Calculated properties

Compound; System; Theory; Remark; Result
the reaction RuH2(PF3)4(g) → Ru(s) + 4 PF3(g) + H2(g); -; optB88-vdW//rev-vdW-DF2; this method missed its lab check, putting depositions too far uphill; "electronic reaction energy 2.10 eV; reaction free energy with each gas at 1 bar (200 °C) -1.07 eV; reaction free energy with each gas at 1 bar (300 °C) -1.67 eV; reaction free energy with each gas at 1 bar (400 °C) -2.25 eV"
an extra Rh atom in amorphous Cu50Zr50; relaxed from the largest voids, mean over sites; PBEsol on r²SCAN geometries; "the same calculation in r2SCAN missed its lab check; a learned potential made the glass; other atoms move most in some hops; single hops understate the barrier to diffusion"; barrier of the easiest single hop 0.80 eV
interstitial oxygen in low-density amorphous InGaZnO4 (4.75 g/cm³); site hosting a peroxide anion at net defect charge 0, cation–O distances 1.89 Å (Ga) and 2.15 Å (In) for one atom, 2.05 Å (Zn) and 2.22 Å (In) for the other; HSE06 (relaxed in HSE06); "a learned potential made the glass; not checked against measurements, and a related check on crystals missed; the RPA puts such levels lower in energy; one site in one model; includes a lasting rearrangement of the glass"; transition level below conduction band (0/-2) 1.28 eV
antipolar Pbca HfO2 (011) slab in vacuum (8 cation layers); indexed with a = 10.0 Å, b = 5.2 Å, c = 5.0 Å, coverage of 3 H2O per 72 Å² on each surface; r²SCAN+rVV10; "the same calculation in HSE06 missed its lab check; sensitive to the arrangement of H; the k-mesh can miss a band edge"; ionisation energy (from the bulk band edge, mean of both faces) 6.89 eV
a free-standing (201) film of 3 cation layers cut from antipolar orthorhombic (Pbca) Hf0.5Zr0.5O2; indexed on a 10.0 × 5.2 × 5.1 Å cell, Hf and Zr in alternate planes, bare; r²SCAN+rVV10; "not checked against measurements; the film left that phase as it relaxed, and what it became depends on the search"; "excess energy per surface area (mean of both faces, relative to the crystal) 1.698 J/m²; energy relative to the bulk monoclinic (P21/c) phase 1339.7 meV per cation; magnitude of the difference between its faces' vacuum levels 0.04 eV"
splitting of the germanium model compound Ge(GeH3)3-GeH3 at the Ge-Ge bond by the HF2⁻ anion in water; 3 more waters included explicitly, 1 mol dm⁻³ etchant, proceeds directly with no adduct; r²SCAN-D4/SMD//B3LYP-D4; "this method missed its lab check; no saddle was found, so a constrained structure stands in for it"; Gibbs energy of the first transition state relative to the separated reactants (Ge-F forms and Ge-Ge breaks, 25 °C) 169.1 kJ/mol
metal-insulator-metal stack (monoclinic HfO2(001), Ti3AlC(001) electrodes); "Al atom (bonded to 7 Ti at 2.80 to 3.05 Å and 1 Hf at 3.36 Å; in the electrode's outer plane) in a stack"; r²SCAN ΔSCF; "atoms' shifts narrowly missed their lab check; one small model of the interface; the stack's own moments are left out; the frozen core made Al's shifts 12% off in test molecules"; core-level Al 2p binding-energy shift (relative to the mean line inside the electrode) 0.13 eV
gaseous ZnO⁻; doublet, anion of: zinc monoxide; ωB97X-D3(BJ); -; Zn-O distance 1.760 Å